Computed values

We ran DFT-r2SCAN on α-CsReO4 in I41/amd and found that its mean electronic permittivity is 2.52.
When GeSb2Te4 in R3m is calculated with r2SCAN+rVV10 and r2SCAN, the mean electronic permittivity is 39.53.